Simulation summary

In the lab, Sb2O4 (cervantite, Pna21) shows a formation enthalpy of -907.5 kJ/mol (298.15 K). SbO2 (Fm-3m) was studied in SevenNet-0 (machine-learned potential), where its formation energy per atom equals -1.03 eV per atom.